Crystal; Case; Functional; Remark; Result
silicon; Sn_Si-Te_Si complex, energetically preferred configuration in each charge state; HSE06 hybrid DFT; -; "lowest eigenvalue of the elastic dipole tensor in charge state 0 (positive for lattice expansion) 8.2 eV; median of the three elastic dipole tensor eigenvalues for the defect with charge 0 (positive when the crystal tends to expand) 15.4 eV; maximum eigenvalue of the elastic dipole tensor P_ij for q = 0 (positive = expansive) 15.4 eV"
CuAu-I ordered In0.5Ga0.5As; C_As-Te_As complex, In/Ga ordered on alternating (001) planes (real alloy mostly random), charge state 0, Cs symmetry; r2SCAN meta-GGA; -; "mean C–Ga distance over 2 neighbors of the defect C atom in a 64-site cell with one k-point 2.029 Å; net μ_spin 0 μB"
ferroelectric Pca2_1 Hf0.5Zr0.5O2(001) film sandwiched between W(110) electrodes under short-circuit conditions; 8 cation planes thick, ordered alloy, bcc W strained to fit the film, abrupt single-domain model, polarization counted from cubic fluorite, with Zr in place of all the outermost cations at its top interface, polarized away from the top interface; RPBE on r2SCAN+rVV10 geometries; the same calculation in HSE06 missed its lab check; "electron injection barrier at the electrode from which the polarization points away 1.42 eV; E_C − E_F at the interface that the polarisation points towards 1.83 eV; φ_Bp at the interface where P points from the electrode into the film 2.75 eV; hole Schottky barrier height with polarization pointing toward the interface 2.33 eV"
amorphous HfO2 surface at a coverage of 6.7 F atoms per nm²; "surface Hf atom (bonded to 3 O and 3 F, and to S of the adsorbate; 2.7 Å below the adsorbate-free surface's top heavy atom) beside intact adsorbed EtSH, adsorption density 0.84 nm⁻²"; PBEsol ΔSCF on r2SCAN+rVV10 geometries; "its lab check passed, but had no case like this; one small patch, and a learned potential made the glass; the surface is metastable, as it has a lower form; less sure for a transition metal in a compound"; hafnium 4f7/2 core-electron binding energy shift (ΔCEBE) from the same level in the substrate 0.58 eV